Relaxed structures from a DFT study of Au on Si's site next to Bi on Si's site in Si (Fd-3m)

They can include metastable forms and reference structures, such as a clean host or a free molecule. Learned potentials proposed many of the starting structures, and made any amorphous part.

A periodic cell (AuBiSi214, charge -1, net moment 1 μB), relaxed in HSE06:
216
Lattice="16.3327 0 0 0 0 16.3327 0 -16.3327 0" pbc="T T T"
Si 11.565 -15.651 0.683
Si 0.686 -15.607 0.729
Si 6.128 -15.647 0.684
Si 3.401 -12.924 0.68
Si 8.846 -12.928 0.684
Si 14.289 -12.925 0.681
Si 0.678 -10.195 0.673
Si 6.12 -10.207 0.681
Si 11.569 -10.208 0.682
Si 3.396 -7.483 0.675
Si 8.842 -7.488 0.681
Si 14.292 -7.489 0.689
Si 0.668 -4.787 0.698
Si 6.124 -4.765 0.679
Si 11.523 -4.764 0.727
Si 3.451 -2.032 0.73
Si 8.844 -2.04 0.685
Si 14.254 -2.038 0.718
Si 4.762 -14.287 2.04
Si 10.206 -14.29 2.045
Si 2.038 -11.559 2.035
Si 7.483 -11.567 2.042
Si 12.926 -11.57 2.044
Si 15.643 -8.855 2.049
Si 4.758 -8.845 2.037
Si 10.206 -8.847 2.041
Si 7.481 -6.128 2.042
Si 12.924 -6.126 2.046
Si 15.651 -3.398 2.047
Si 7.487 -0.678 2.046
Si 15.65 -14.262 2.07
Si 2.033 -6.139 2.054
Si 4.793 -3.403 2.072
Si 10.176 -3.404 2.073
Si 2.042 -0.678 2.054
Si 12.908 -0.675 2.071
Si 8.849 -15.652 3.407
Si 3.405 -15.647 3.407
Si 14.288 -15.645 3.412
Si 0.682 -12.911 3.412
Si 6.125 -12.929 3.403
Si 11.568 -12.931 3.406
Si 3.402 -10.207 3.399
Si 8.846 -10.208 3.403
Si 14.287 -10.216 3.408
Si 0.676 -7.499 3.411
Si 6.12 -7.488 3.399
Si 11.567 -7.49 3.405
Si 3.401 -4.765 3.403
Si 8.831 -4.77 3.416
Si 14.288 -4.765 3.405
Si 0.679 -2.041 3.41
Si 6.142 -2.04 3.421
Si 11.552 -2.043 3.421
Si 2.042 -14.283 4.763
Si 7.486 -14.29 4.765
Si 12.928 -14.288 4.773
Si 4.764 -11.567 4.762
Si 10.207 -11.569 4.766
Si 15.648 -11.573 4.766
Si 2.041 -8.854 4.764
Si 12.926 -8.852 4.764
Si 7.485 -8.846 4.763
Si 4.763 -6.128 4.76
Si 10.206 -6.129 4.764
Si 15.65 -6.128 4.765
Si 2.042 -3.404 4.766
Si 7.492 -3.404 4.77
Si 12.928 -3.403 4.768
Si 4.767 -0.678 4.765
Si 10.204 -0.678 4.776
Si 15.65 -0.677 4.769
Si 6.128 -15.652 6.127
Si 11.573 -15.654 6.133
Si 0.682 -15.645 6.122
Si 3.406 -12.928 6.125
Si 8.849 -12.932 6.127
Si 14.29 -12.929 6.13
Si 0.681 -10.224 6.109
Si 6.125 -10.208 6.125
Si 11.569 -10.212 6.129
Si 3.402 -7.488 6.12
Si 8.848 -7.49 6.127
Si 14.288 -7.493 6.122
Si 0.681 -4.767 6.126
Si 6.138 -4.77 6.109
Si 11.567 -4.77 6.124
Si 3.407 -2.04 6.122
Si 8.844 -2.044 6.123
Si 14.292 -2.043 6.129
Si 4.766 -14.29 7.485
Si 10.212 -14.292 7.49
Si 15.651 -14.29 7.486
Si 2.043 -11.565 7.48
Si 7.487 -11.569 7.486
Si 12.93 -11.571 7.494
Si 15.65 -8.879 7.455
Si 4.762 -8.847 7.485
Si 10.211 -8.848 7.49
Si 2.045 -6.131 7.482
Si 7.486 -6.129 7.484
Si 12.933 -6.126 7.485
Si 4.794 -3.404 7.455
Si 10.193 -3.409 7.471
Si 15.652 -3.407 7.488
Si 2.041 -0.677 7.48
Si 7.497 -0.678 7.483
Si 12.931 -0.686 7.495
Si 3.404 -15.651 8.843
Si 0.679 -12.917 8.836
Si 6.127 -12.931 8.847
Si 3.403 -10.208 8.847
Si 8.851 -10.212 8.848
Si 14.288 -10.205 8.85
Si 0.673 -7.531 8.799
Si 6.126 -7.49 8.845
Si 3.449 -4.764 8.801
Si 8.845 -4.77 8.846
Si 14.296 -4.775 8.847
Si 11.547 -2.056 8.825
Si 0.689 -2.043 8.84
Si 6.142 -2.043 8.831
Si 8.855 -15.654 8.851
Si 14.303 -15.659 8.852
Si 11.574 -12.938 8.853
Si 11.572 -7.485 8.85
Si 2.108 -3.402 10.137
Si 2.041 -14.273 10.191
Si 7.494 -14.288 10.206
Si 12.936 -14.302 10.215
Si 4.765 -11.57 10.204
Si 10.215 -11.571 10.208
Si 15.652 -11.565 10.209
Si 7.486 -8.852 10.205
Si 2.042 -8.844 10.201
Si 12.941 -8.832 10.219
Si 15.685 -6.164 10.152
Si 4.767 -6.126 10.203
Si 10.206 -6.126 10.212
Si 7.49 -3.403 10.207
Si 12.901 -3.412 10.18
Si 4.792 -0.675 10.186
Si 10.216 -0.686 10.21
Si 15.651 -0.703 10.217
Si 0.771 -4.808 11.387
Si 0.683 -15.632 11.543
Si 14.236 -2.057 11.514
Si 3.439 -2.038 11.532
Si 11.574 -15.659 11.582
Si 6.134 -15.645 11.567
Si 3.402 -12.925 11.568
Si 8.852 -12.929 11.569
Si 14.293 -12.931 11.572
Si 0.678 -10.198 11.568
Si 6.129 -10.216 11.566
Si 11.571 -10.205 11.567
Si 3.411 -7.489 11.571
Si 8.843 -7.493 11.567
Si 14.296 -7.453 11.575
Si 6.126 -4.765 11.567
Si 11.569 -4.775 11.575
Si 8.85 -2.043 11.571
Au 15.358 -3.851 12.638
Si 2.171 -0.56 12.845
Si 4.791 -14.262 12.929
Si 10.207 -14.29 12.929
Si 15.655 -14.294 12.934
Si 2.039 -11.562 12.927
Si 7.487 -11.573 12.926
Si 12.931 -11.565 12.93
Si 4.771 -8.855 12.922
Si 10.176 -8.879 12.929
Si 15.646 -8.832 12.925
Si 2.034 -6.106 12.888
Si 7.487 -6.128 12.929
Si 4.769 -3.398 12.929
Si 10.209 -3.407 12.931
Si 7.49 -0.677 12.929
Si 12.938 -0.703 12.929
Si 12.874 -6.164 12.963
Bi 0.574 -2.146 14.186
Si 3.45 -15.607 14.297
Si 8.844 -15.646 14.294
Si 14.264 -15.632 14.294
Si 0.679 -12.923 14.29
Si 6.134 -12.911 14.293
Si 11.557 -12.917 14.29
Si 3.394 -10.195 14.289
Si 8.83 -10.224 14.292
Si 14.289 -10.198 14.289
Si 6.133 -7.499 14.287
Si 11.52 -7.532 14.285
Si 0.661 -7.443 14.272
Si 3.419 -4.787 14.28
Si 8.847 -4.767 14.293
Si 6.132 -2.041 14.29
Si 11.561 -2.043 14.3
Si 14.109 -4.808 14.383
Si 4.757 -11.559 15.649
Si 2.023 -8.82 15.634
Si 4.776 -6.139 15.644
Si 15.609 -6.106 15.646
Si 2.04 -14.283 15.651
Si 7.484 -14.283 15.653
Si 12.912 -14.273 15.652
Si 10.201 -11.565 15.655
Si 15.648 -11.562 15.65
Si 7.486 -8.854 15.652
Si 12.923 -8.844 15.653
Si 10.203 -6.131 15.656
Si 7.488 -3.404 15.654
Si 12.858 -3.402 15.719
Si 4.775 -0.679 15.654
Si 10.202 -0.677 15.652
Si 2.168 -3.483 15.779
Si 15.566 -0.56 15.783

A periodic cell (AuBiSi214, charge +1, net moment 3 μB), relaxed in HSE06:
216
Lattice="16.3327 0 0 0 0 16.3327 0 -16.3327 0" pbc="T T T"
Si 6.126 -15.65 0.678
Si 0.681 -15.649 0.679
Si 11.566 -15.649 0.68
Si 3.405 -12.929 0.678
Si 8.847 -12.929 0.68
Si 14.286 -12.923 0.676
Si 0.682 -10.212 0.676
Si 6.126 -10.208 0.68
Si 11.567 -10.207 0.681
Si 3.406 -7.489 0.68
Si 8.848 -7.487 0.681
Si 14.289 -7.487 0.681
Si 0.681 -4.766 0.68
Si 6.132 -4.768 0.676
Si 11.568 -4.766 0.681
Si 3.406 -2.041 0.679
Si 8.843 -2.04 0.676
Si 14.289 -2.041 0.68
Si 4.766 -14.288 2.037
Si 10.208 -14.288 2.042
Si 15.653 -14.278 2.028
Si 2.046 -11.562 2.033
Si 7.487 -11.568 2.04
Si 12.928 -11.567 2.041
Si 15.648 -8.859 2.029
Si 4.766 -8.846 2.042
Si 10.209 -8.846 2.042
Si 2.044 -6.127 2.038
Si 7.488 -6.127 2.041
Si 12.929 -6.126 2.041
Si 4.777 -3.401 2.028
Si 10.196 -3.406 2.029
Si 15.651 -3.404 2.036
Si 2.043 -0.679 2.037
Si 7.493 -0.676 2.033
Si 12.928 -0.678 2.038
Si 3.405 -15.65 3.395
Si 8.847 -15.649 3.399
Si 14.286 -15.631 3.382
Si 0.678 -12.912 3.385
Si 6.126 -12.929 3.399
Si 11.567 -12.927 3.401
Si 3.406 -10.208 3.399
Si 8.848 -10.207 3.401
Si 14.289 -10.207 3.401
Si 0.686 -7.509 3.379
Si 6.128 -7.487 3.401
Si 11.57 -7.485 3.403
Si 3.423 -4.769 3.382
Si 8.847 -4.766 3.401
Si 14.292 -4.763 3.397
Si 0.679 -2.043 3.392
Si 6.142 -2.044 3.385
Si 11.546 -2.036 3.379
Si 2.049 -14.261 4.734
Si 15.646 -6.156 4.733
Si 2.062 -3.399 4.732
Si 12.899 -3.409 4.732
Si 4.793 -0.673 4.734
Si 15.656 -0.66 4.732
Si 7.489 -14.287 4.759
Si 12.929 -14.287 4.762
Si 4.768 -11.566 4.759
Si 10.208 -11.567 4.761
Si 15.652 -11.565 4.76
Si 2.043 -8.85 4.761
Si 7.488 -8.847 4.761
Si 12.929 -8.847 4.763
Si 4.768 -6.126 4.762
Si 10.207 -6.126 4.763
Si 7.49 -3.403 4.76
Si 10.204 -0.679 4.761
Si 0.773 -4.862 6.027
Si 14.193 -1.949 6.027
Si 0.67 -15.604 6.081
Si 6.133 -15.649 6.121
Si 11.549 -15.632 6.119
Si 3.406 -12.922 6.121
Si 8.843 -12.923 6.12
Si 14.288 -12.924 6.121
Si 0.681 -10.208 6.122
Si 6.132 -10.212 6.12
Si 11.568 -10.207 6.122
Si 3.423 -7.505 6.119
Si 8.847 -7.487 6.122
Si 14.292 -7.492 6.125
Si 6.131 -4.767 6.121
Si 11.563 -4.763 6.125
Si 3.45 -2.052 6.081
Si 8.847 -2.041 6.122
Au 15.4 -3.655 7.233
Si 2.183 -0.539 7.339
Si 4.789 -14.266 7.476
Si 10.195 -14.278 7.487
Si 15.654 -14.276 7.487
Si 2.045 -11.564 7.483
Si 7.49 -11.565 7.483
Si 12.927 -11.565 7.485
Si 4.777 -8.86 7.487
Si 10.196 -8.859 7.482
Si 15.651 -8.852 7.484
Si 2.062 -6.156 7.49
Si 12.899 -6.156 7.479
Si 7.49 -6.128 7.485
Si 4.779 -3.401 7.487
Si 10.202 -3.404 7.484
Si 7.491 -0.677 7.483
Si 12.899 -0.66 7.49
Si 8.846 -15.649 8.847
Si 14.247 -15.604 8.836
Si 0.68 -12.917 8.846
Si 6.138 -12.917 8.849
Si 11.552 -12.912 8.844
Si 3.406 -10.209 8.847
Si 8.843 -10.212 8.848
Si 14.288 -10.208 8.847
Si 0.679 -7.497 8.846
Si 6.142 -7.503 8.844
Si 3.45 -4.807 8.836
Si 8.847 -4.766 8.847
Bi 0.653 -2.069 8.819
Si 6.138 -2.042 8.846
Si 11.558 -2.043 8.846
Si 3.444 -15.61 8.86
Si 11.545 -7.509 8.852
Si 14.194 -4.861 8.939
Si 2.038 -14.279 10.204
Si 7.487 -14.289 10.208
Si 12.901 -14.261 10.215
Si 4.765 -11.568 10.208
Si 10.2 -11.562 10.212
Si 15.649 -11.564 10.211
Si 2.043 -8.851 10.209
Si 7.492 -8.855 10.212
Si 12.927 -8.85 10.21
Si 4.793 -6.154 10.215
Si 15.656 -6.156 10.228
Si 10.204 -6.127 10.21
Si 7.491 -3.405 10.211
Si 12.899 -3.399 10.228
Si 4.776 -0.684 10.204
Si 10.203 -0.679 10.209
Si 2.183 -3.549 10.349
Si 15.505 -0.539 10.349
Si 0.694 -15.611 11.61
Si 6.127 -15.65 11.571
Si 11.561 -15.65 11.571
Si 3.405 -12.928 11.571
Si 8.845 -12.929 11.571
Si 14.287 -12.922 11.572
Si 0.681 -10.209 11.572
Si 6.126 -10.21 11.571
Si 11.566 -10.208 11.572
Si 3.405 -7.494 11.571
Si 8.847 -7.489 11.572
Si 14.285 -7.506 11.589
Si 0.669 -4.807 11.617
Si 6.133 -4.768 11.572
Si 11.549 -4.769 11.589
Si 14.247 -2.053 11.617
Si 3.444 -2.028 11.61
Si 8.846 -2.041 11.572
Si 4.763 -14.291 12.93
Si 10.203 -14.288 12.932
Si 2.042 -11.568 12.932
Si 7.485 -11.569 12.932
Si 12.926 -11.566 12.934
Si 4.766 -8.851 12.932
Si 15.653 -8.86 12.943
Si 10.208 -8.847 12.933
Si 7.489 -6.129 12.934
Si 12.929 -6.126 12.934
Si 10.195 -3.401 12.943
Si 15.654 -3.401 12.945
Si 2.038 -0.684 12.942
Si 7.486 -0.68 12.932
Si 15.643 -14.266 12.955
Si 2.049 -6.154 12.96
Si 4.789 -3.412 12.955
Si 12.901 -0.673 12.96
Si 3.405 -15.65 14.293
Si 8.845 -15.65 14.292
Si 14.287 -15.649 14.299
Si 0.683 -12.917 14.304
Si 6.125 -12.93 14.291
Si 11.566 -12.929 14.292
Si 3.405 -10.21 14.292
Si 8.846 -10.208 14.292
Si 14.286 -10.212 14.298
Si 0.678 -7.503 14.309
Si 6.126 -7.489 14.292
Si 11.567 -7.488 14.294
Si 3.406 -4.767 14.299
Si 8.843 -4.768 14.298
Si 14.288 -4.767 14.297
Si 0.68 -2.042 14.304
Si 6.138 -2.039 14.304
Si 11.552 -2.044 14.309
Si 2.042 -14.289 15.653
Si 7.485 -14.289 15.652
Si 12.926 -14.287 15.655
Si 4.766 -11.569 15.652
Si 10.207 -11.568 15.653
Si 15.649 -11.565 15.656
Si 2.046 -8.855 15.659
Si 7.487 -8.848 15.653
Si 12.928 -8.847 15.654
Si 4.768 -6.129 15.655
Si 10.208 -6.127 15.654
Si 15.652 -6.128 15.656
Si 2.045 -3.405 15.657
Si 7.49 -3.405 15.656
Si 12.927 -3.403 15.656
Si 4.765 -0.68 15.653
Si 10.2 -0.676 15.659
Si 15.649 -0.677 15.657

A periodic cell (AuBiSi214, net moment 2 μB), relaxed in HSE06:
216
Lattice="16.3327 0 0 0 0 16.3327 0 -16.3327 0" pbc="T T T"
Si 11.57 -15.651 0.681
Si 0.682 -15.65 0.682
Si 6.127 -15.649 0.683
Si 3.406 -12.927 0.683
Si 8.848 -12.929 0.681
Si 14.288 -12.926 0.677
Si 0.682 -10.216 0.672
Si 6.125 -10.207 0.681
Si 11.568 -10.208 0.68
Si 3.404 -7.485 0.681
Si 8.847 -7.487 0.68
Si 14.287 -7.489 0.676
Si 0.681 -4.765 0.681
Si 6.128 -4.766 0.677
Si 11.565 -4.768 0.676
Si 3.405 -2.04 0.682
Si 8.838 -2.04 0.671
Si 14.29 -2.041 0.681
Si 4.765 -14.289 2.042
Si 10.209 -14.292 2.042
Si 15.652 -14.282 2.033
Si 2.044 -11.563 2.037
Si 7.486 -11.569 2.041
Si 12.927 -11.572 2.04
Si 15.646 -8.872 2.016
Si 4.762 -8.846 2.042
Si 10.208 -8.847 2.041
Si 2.04 -6.127 2.041
Si 7.483 -6.128 2.04
Si 12.927 -6.127 2.036
Si 4.772 -3.403 2.033
Si 10.183 -3.409 2.016
Si 15.648 -3.406 2.039
Si 2.041 -0.681 2.042
Si 7.492 -0.678 2.037
Si 12.927 -0.682 2.041
Si 3.404 -15.651 3.401
Si 8.848 -15.651 3.403
Si 14.292 -15.642 3.393
Si 0.679 -12.917 3.39
Si 6.125 -12.929 3.403
Si 11.568 -12.933 3.402
Si 3.404 -10.207 3.403
Si 8.847 -10.208 3.401
Si 14.287 -10.212 3.399
Si 0.677 -7.526 3.361
Si 6.122 -7.486 3.402
Si 11.568 -7.486 3.401
Si 3.413 -4.763 3.393
Si 8.843 -4.768 3.399
Si 14.286 -4.768 3.395
Si 0.677 -2.045 3.399
Si 6.137 -2.043 3.39
Si 11.528 -2.045 3.361
Si 2.043 -14.27 4.745
Si 15.648 -6.178 4.709
Si 12.876 -3.407 4.709
Si 4.784 -0.679 4.745
Si 7.487 -14.29 4.761
Si 12.931 -14.292 4.765
Si 4.765 -11.567 4.761
Si 10.207 -11.572 4.76
Si 15.651 -11.567 4.761
Si 12.927 -8.852 4.761
Si 2.04 -8.847 4.76
Si 7.483 -8.848 4.76
Si 4.763 -6.123 4.765
Si 10.203 -6.127 4.761
Si 2.05 -3.399 4.751
Si 7.488 -3.403 4.761
Si 10.208 -0.682 4.76
Si 15.655 -0.672 4.751
Si 0.738 -4.884 6.004
Si 14.171 -1.985 6.004
Si 0.682 -15.623 6.103
Si 6.13 -15.649 6.124
Si 11.56 -15.642 6.125
Si 3.406 -12.925 6.124
Si 8.844 -12.926 6.122
Si 14.291 -12.928 6.125
Si 0.681 -10.207 6.123
Si 6.128 -10.211 6.122
Si 11.565 -10.212 6.12
Si 3.413 -7.495 6.125
Si 8.842 -7.489 6.12
Si 14.287 -7.493 6.12
Si 6.127 -4.763 6.125
Si 11.562 -4.768 6.12
Si 3.432 -2.04 6.103
Si 8.848 -2.041 6.123
Au 15.346 -3.709 7.179
Si 2.182 -0.54 7.402
Si 4.798 -14.256 7.486
Si 10.2 -14.282 7.485
Si 15.656 -14.283 7.489
Si 2.044 -11.564 7.484
Si 7.49 -11.564 7.483
Si 12.928 -11.567 7.485
Si 4.772 -8.855 7.485
Si 10.183 -8.872 7.479
Si 15.649 -8.849 7.482
Si 12.876 -6.178 7.481
Si 2.049 -6.136 7.489
Si 7.488 -6.126 7.485
Si 4.771 -3.398 7.49
Si 10.206 -3.406 7.482
Si 7.49 -0.678 7.484
Si 12.918 -0.673 7.489
Si 8.849 -15.65 8.848
Si 14.269 -15.623 8.848
Si 0.683 -12.921 8.849
Si 11.557 -12.917 8.845
Si 3.405 -10.206 8.848
Si 8.838 -10.216 8.848
Si 14.29 -10.207 8.846
Si 0.677 -7.489 8.843
Si 6.137 -7.498 8.845
Si 11.528 -7.526 8.843
Si 3.432 -4.785 8.848
Si 8.847 -4.765 8.846
Bi 0.61 -2.113 8.776
Si 6.134 -2.039 8.849
Si 11.565 -2.045 8.843
Si 3.46 -15.595 8.862
Si 6.145 -12.91 8.851
Si 14.171 -4.884 8.904
Si 2.046 -14.274 10.212
Si 7.492 -14.286 10.21
Si 12.912 -14.27 10.209
Si 4.769 -11.563 10.21
Si 10.204 -11.563 10.21
Si 15.651 -11.564 10.21
Si 7.492 -8.851 10.21
Si 2.041 -8.845 10.207
Si 12.927 -8.847 10.206
Si 4.784 -6.143 10.209
Si 10.208 -6.127 10.206
Si 15.656 -6.136 10.215
Si 7.49 -3.403 10.21
Si 12.918 -3.399 10.216
Si 4.781 -0.676 10.212
Si 10.209 -0.681 10.207
Si 2.183 -3.485 10.349
Si 15.569 -0.539 10.349
Si 11.568 -15.651 11.569
Si 0.697 -15.594 11.626
Si 6.134 -15.646 11.575
Si 3.409 -12.921 11.575
Si 8.85 -12.927 11.572
Si 14.291 -12.925 11.572
Si 0.682 -10.206 11.571
Si 6.127 -10.205 11.572
Si 11.57 -10.207 11.57
Si 3.404 -7.487 11.569
Si 8.848 -7.485 11.57
Si 14.292 -7.495 11.579
Si 0.682 -4.785 11.598
Si 6.13 -4.763 11.572
Si 11.559 -4.763 11.579
Si 3.46 -2.025 11.626
Si 8.849 -2.04 11.571
Si 14.269 -2.04 11.598
Si 4.767 -14.288 12.933
Si 10.209 -14.289 12.931
Si 2.044 -11.563 12.934
Si 7.487 -11.567 12.931
Si 12.928 -11.567 12.931
Si 15.652 -8.855 12.938
Si 4.765 -8.846 12.931
Si 10.209 -8.846 12.928
Si 7.487 -6.127 12.931
Si 12.932 -6.123 12.929
Si 10.2 -3.403 12.938
Si 15.656 -3.398 12.937
Si 2.046 -0.676 12.946
Si 7.492 -0.678 12.934
Si 15.652 -14.256 12.964
Si 2.043 -6.143 12.95
Si 4.799 -3.402 12.965
Si 12.912 -0.679 12.95
Si 3.409 -15.646 14.3
Si 8.85 -15.649 14.293
Si 14.291 -15.649 14.296
Si 0.685 -12.91 14.311
Si 6.127 -12.927 14.293
Si 11.569 -12.929 14.291
Si 3.406 -10.205 14.293
Si 8.848 -10.207 14.291
Si 14.288 -10.211 14.294
Si 0.679 -7.498 14.303
Si 6.125 -7.485 14.291
Si 11.568 -7.486 14.288
Si 3.406 -4.763 14.296
Si 8.844 -4.766 14.294
Si 14.291 -4.763 14.292
Si 0.683 -2.039 14.3
Si 6.145 -2.037 14.311
Si 11.557 -2.043 14.303
Si 12.927 -8.848 15.649
Si 10.207 -6.128 15.649
Si 2.044 -14.286 15.658
Si 7.487 -14.289 15.653
Si 12.928 -14.29 15.653
Si 4.765 -11.567 15.653
Si 10.208 -11.569 15.652
Si 15.65 -11.564 15.656
Si 2.044 -8.851 15.658
Si 7.486 -8.847 15.652
Si 4.765 -6.127 15.653
Si 15.651 -6.126 15.654
Si 2.044 -3.403 15.656
Si 7.49 -3.405 15.656
Si 12.928 -3.403 15.654
Si 4.769 -0.678 15.658
Si 10.204 -0.678 15.658
Si 15.651 -0.678 15.656

A periodic cell (AuBiSi214), relaxed in HSE06:
216
Lattice="16.3327 0 0 0 0 16.3327 0 -16.3327 0" pbc="T T T"
Si 0.693 -15.606 0.733
Si 6.133 -15.64 0.686
Si 11.564 -15.649 0.683
Si 3.4 -12.919 0.677
Si 8.849 -12.924 0.685
Si 14.292 -12.928 0.676
Si 0.675 -10.189 0.665
Si 6.119 -10.207 0.68
Si 11.57 -10.208 0.679
Si 3.395 -7.481 0.672
Si 8.837 -7.492 0.68
Si 14.285 -7.467 0.669
Si 0.67 -4.779 0.703
Si 6.123 -4.764 0.678
Si 11.503 -4.772 0.744
Si 8.839 -2.039 0.687
Si 14.252 -2.036 0.732
Si 3.476 -2.019 0.754
Si 4.762 -14.281 2.039
Si 10.207 -14.287 2.046
Si 2.036 -11.553 2.03
Si 7.483 -11.566 2.041
Si 12.927 -11.572 2.038
Si 4.757 -8.844 2.035
Si 10.205 -8.85 2.038
Si 15.642 -8.841 2.033
Si 7.479 -6.129 2.039
Si 12.92 -6.126 2.049
Si 7.488 -0.673 2.048
Si 15.651 -14.259 2.07
Si 2.033 -6.14 2.054
Si 4.807 -3.403 2.084
Si 10.167 -3.399 2.08
Si 15.651 -3.396 2.054
Si 2.048 -0.674 2.062
Si 12.904 -0.667 2.076
Si 3.409 -15.639 3.41
Si 8.852 -15.649 3.408
Si 14.289 -15.64 3.414
Si 0.683 -12.905 3.41
Si 6.126 -12.927 3.404
Si 11.57 -12.929 3.406
Si 3.402 -10.206 3.396
Si 8.846 -10.208 3.403
Si 14.288 -10.212 3.397
Si 0.675 -7.5 3.408
Si 6.119 -7.489 3.397
Si 11.565 -7.496 3.404
Si 3.401 -4.764 3.401
Si 8.826 -4.771 3.417
Si 14.287 -4.766 3.405
Si 0.681 -2.037 3.413
Si 6.152 -2.036 3.429
Si 11.552 -2.042 3.422
Si 2.044 -14.275 4.762
Si 7.488 -14.289 4.765
Si 12.929 -14.285 4.775
Si 4.764 -11.565 4.76
Si 10.207 -11.57 4.765
Si 15.647 -11.57 4.767
Si 2.04 -8.857 4.762
Si 12.925 -8.859 4.76
Si 7.483 -8.847 4.761
Si 4.762 -6.129 4.757
Si 10.202 -6.132 4.759
Si 15.649 -6.131 4.761
Si 2.045 -3.403 4.764
Si 7.497 -3.404 4.775
Si 12.926 -3.404 4.765
Si 4.771 -0.673 4.765
Si 10.206 -0.676 4.778
Si 15.651 -0.673 4.767
Si 11.575 -15.652 6.134
Si 0.684 -15.64 6.117
Si 6.131 -15.649 6.129
Si 3.407 -12.924 6.126
Si 8.85 -12.932 6.127
Si 14.292 -12.933 6.138
Si 0.681 -10.222 6.113
Si 6.125 -10.208 6.123
Si 11.57 -10.217 6.13
Si 3.403 -7.492 6.115
Si 8.847 -7.493 6.125
Si 14.287 -7.499 6.113
Si 0.683 -4.769 6.117
Si 6.139 -4.771 6.104
Si 11.563 -4.772 6.115
Si 3.411 -2.039 6.116
Si 8.849 -2.042 6.126
Si 14.292 -2.043 6.121
Si 4.802 -3.398 7.445
Si 4.769 -14.286 7.485
Si 10.214 -14.292 7.491
Si 15.654 -14.303 7.498
Si 2.042 -11.566 7.483
Si 7.487 -11.57 7.484
Si 12.931 -11.573 7.498
Si 10.209 -8.853 7.487
Si 15.648 -8.875 7.457
Si 4.761 -8.849 7.482
Si 2.046 -6.131 7.473
Si 7.482 -6.132 7.48
Si 12.923 -6.138 7.467
Si 10.193 -3.416 7.47
Si 15.652 -3.409 7.474
Si 2.049 -0.668 7.467
Si 7.501 -0.676 7.484
Si 12.933 -0.691 7.491
Si 3.406 -15.648 8.841
Si 0.679 -12.921 8.841
Si 6.129 -12.929 8.848
Si 3.402 -10.207 8.848
Si 8.852 -10.217 8.847
Si 0.678 -7.525 8.798
Si 6.126 -7.495 8.843
Si 11.568 -7.489 8.845
Si 3.466 -4.772 8.78
Si 8.839 -4.772 8.841
Si 14.288 -4.784 8.816
Si 11.541 -2.051 8.818
Si 0.699 -2.044 8.814
Si 6.145 -2.042 8.829
Si 8.857 -15.652 8.852
Si 14.303 -15.685 8.868
Si 11.579 -12.944 8.856
Si 14.289 -10.204 8.852
Si 15.672 -6.153 10.139
Si 2.147 -3.379 10.097
Si 2.039 -14.281 10.193
Si 7.498 -14.285 10.206
Si 12.943 -14.313 10.22
Si 4.761 -11.572 10.205
Si 10.221 -11.573 10.209
Si 15.651 -11.566 10.21
Si 7.482 -8.858 10.202
Si 2.037 -8.841 10.201
Si 12.94 -8.828 10.217
Si 4.77 -6.125 10.198
Si 10.191 -6.138 10.201
Si 7.488 -3.404 10.204
Si 12.875 -3.45 10.152
Si 4.799 -0.667 10.181
Si 10.214 -0.691 10.21
Si 15.671 -0.747 10.232
Si 0.768 -4.748 11.322
Si 14.228 -2.14 11.497
Si 3.455 -2.035 11.529
Si 11.593 -15.687 11.581
Si 0.681 -15.646 11.55
Si 6.137 -15.64 11.566
Si 3.399 -12.928 11.569
Si 8.862 -12.933 11.57
Si 14.296 -12.935 11.573
Si 0.675 -10.197 11.567
Si 6.119 -10.211 11.565
Si 11.575 -10.204 11.566
Si 3.388 -7.464 11.563
Si 8.836 -7.499 11.565
Si 14.296 -7.446 11.574
Si 6.128 -4.765 11.565
Si 11.54 -4.784 11.566
Si 8.844 -2.043 11.57
Au 15.43 -3.841 12.713
Si 2.184 -0.563 12.842
Si 4.793 -14.259 12.929
Si 10.222 -14.304 12.931
Si 15.657 -14.299 12.934
Si 2.036 -11.561 12.926
Si 7.489 -11.57 12.925
Si 12.932 -11.567 12.929
Si 10.179 -8.876 12.926
Si 4.754 -8.839 12.92
Si 15.644 -8.828 12.922
Si 2.006 -6.062 12.89
Si 7.484 -6.131 12.927
Si 4.777 -3.395 12.929
Si 10.197 -3.409 12.93
Si 12.96 -0.751 12.947
Si 7.49 -0.673 12.928
Si 12.86 -6.155 12.951
Bi 0.639 -2.14 14.248
Si 3.456 -15.606 14.303
Si 8.841 -15.641 14.293
Si 14.274 -15.647 14.29
Si 0.679 -12.925 14.289
Si 6.133 -12.905 14.293
Si 11.564 -12.922 14.289
Si 3.388 -10.189 14.285
Si 8.834 -10.223 14.291
Si 14.29 -10.197 14.286
Si 6.131 -7.5 14.285
Si 11.519 -7.527 14.288
Si 0.653 -7.431 14.264
Si 3.425 -4.778 14.281
Si 8.84 -4.77 14.293
Si 6.135 -2.037 14.291
Si 11.539 -2.045 14.308
Si 14.045 -4.757 14.384
Si 12.916 -14.282 15.648
Si 4.753 -11.553 15.646
Si 15.648 -11.561 15.646
Si 7.484 -8.857 15.65
Si 2.019 -8.81 15.629
Si 12.923 -8.842 15.648
Si 4.777 -6.14 15.643
Si 15.611 -6.067 15.621
Si 2.041 -14.282 15.651
Si 7.485 -14.275 15.653
Si 10.205 -11.567 15.652
Si 10.195 -6.132 15.656
Si 7.487 -3.403 15.654
Si 4.784 -0.674 15.658
Si 10.192 -0.669 15.658
Si 2.21 -3.49 15.821
Si 12.82 -3.381 15.757
Si 15.565 -0.564 15.794
